AgSn3 (I4/mmm)
functional: DFT (PBEsol)
volume: 23.9 Å³/atom

HfZr3N4 (P-6m2)
functional: DFT-LDA
volume: 11.5 Å³/atom